DFT results

| Crystal | Space group | Case | Functional | Computed smallest direct gap [eV] |
|---|---|---|---|---|
| Suzuki phase Li6MgF8 | - | -2% biaxial strain in the (110) plane | HSE06@PBE | 10.87 |
| orthorhombic ordered PbS0.125Se0.875 | Amm2, #38 | - | r²SCAN+rVV10 | 0.540 |
| CO2 | P3221 | at 2.5 GPa | GW (G0W0 from PBEsol) | 9.363 |
| trigonal ScYO3 | P3m1, #156 | - | PBE0 | 6.551 |